* In2GaAlO6 (P-6m2): PET-OMAD-S (machine-learned potential) (remark: without LO-TO splitting) highest optical phonon frequency at Γ 708 cm^-1
* ordered GaP0.25Sb0.75 (#8), biaxially strained by -0.8% in the (001) plane: CHGNet 0.3.0 (machine-learned potential) volume per atom 26.9 A^3/atom
* HfN4NbTi2 (#156): DFT-r2SCAN density of states N(E) averaged over approximately EF ± 0.2 eV 0.435 states/eV per atom
* Al2N4SnZn (#6): PET-MAD-S 1.6+D3(BJ) (machine-learned potential) volume per atom 11.8 A^3/atom
* ordered Rb0.5K0.5NbO3 (#107): MACE-MPA-0 (machine-learned potential) volume per atom 14.2 A^3/atom
* YSc2InN4 (P4/mmm): DFT-r2SCAN (remark: doubtful) hole effective mass (harmonic mean over directions) 0.559 m_0
* CuNb2Zr2 (#139): DFT (LDA) density of states N(E) averaged over approximately EF ± 0.2 eV 1.142 states/eV per atom
* MgO4S (#82): DFT-HSE06 D_calc 1.881 g/cm^3, average nearest-neighbor distance 1.543 angstrom, unit cell dimension a 5.270 angstrom, lattice parameter c 7.652 angstrom, average S-site bond length (4 nearest neighbors) 1.466 angstrom [measured: MgO4S (phase not stated): density 2.96 g/cm³]